DFT results

* KMn(CN)3 (space group P21/c): r2SCAN highest lattice vibrational frequency 2106 cm-1, arithmetic mean of the phonon frequencies 503 cm-1, Debye temperature θ_D from the average phonon frequency 966 K, largest phonon band gap 1431 cm-1, ZPE 93.6 meV per atom, specific heat at constant volume at 298 K 0.845 J g⁻¹ K⁻¹
* Ba3MnUS6 (space group R-3c): r2SCAN+rVV10 highest lattice vibrational frequency 319 cm-1, arithmetic mean of the phonon frequencies 160 cm-1, Debye temperature θ_D from the average phonon frequency 308 K, largest phonon band gap 11 cm-1, ZPE 29.8 meV per atom, specific heat at constant volume at 298 K 0.288 J g⁻¹ K⁻¹
* InGa2CrS6 (space group C2/c): r2SCAN highest lattice vibrational frequency 410 cm-1, highest zone-centre LO frequency 410 cm-1, arithmetic mean of the phonon frequencies 223 cm-1, Debye temperature θ_D from the average phonon frequency 428 K, largest phonon band gap 0 cm-1, ZPE 41.5 meV per atom
* PbCrO(BO3) (space group Pnma): r2SCAN+U highest lattice vibrational frequency 1317 cm-1, highest zone-centre LO frequency 1316 cm-1, arithmetic mean of the phonon frequencies 472 cm-1, Debye temperature θ_D from the average phonon frequency 905 K, largest phonon band gap 257 cm-1, ZPE 87.7 meV per atom
* CsAuC2 (space group P4/mmm): r2SCAN highest lattice vibrational frequency 2021 cm-1, arithmetic mean of the phonon frequencies 362 cm-1, Debye temperature θ_D from the average phonon frequency 693 K, largest phonon band gap 1334 cm-1, ZPE 67.2 meV per atom, specific heat at constant volume at 298 K 0.226 J g⁻¹ K⁻¹
* antifluorite disodium selenide: r2SCAN+rVV10 highest lattice vibrational frequency 234 cm-1, highest zone-centre LO frequency 225 cm-1, arithmetic mean of the phonon frequencies 146 cm-1, Debye temperature θ_D from the average phonon frequency 279 K, largest phonon band gap 0 cm-1, ZPE 27.1 meV per atom
* half-Heusler TiIrAs (space group F-43m): r2SCAN highest lattice vibrational frequency 315 cm-1, highest zone-centre LO frequency 290 cm-1, arithmetic mean of the phonon frequencies 198 cm-1, Debye temperature θ_D from the average phonon frequency 380 K, largest phonon band gap 35 cm-1, ZPE 36.9 meV per atom
* lithium hydrogen selenite (space group P212121): r2SCAN highest lattice vibrational frequency 2968 cm-1, highest zone-centre LO frequency 2968 cm-1, arithmetic mean of the phonon frequencies 589 cm-1, Debye temperature θ_D from the average phonon frequency 1130 K, largest phonon band gap 1503 cm-1, ZPE 109.5 meV per atom